DFT results

ZnAl2GeN4 [I-42m]
functional: DFT (r2SCAN)
density: 4.74 g/cc
E_compound − E_competing phases: 9 meV/atom
cohesion energy: 4.94 eV atom⁻¹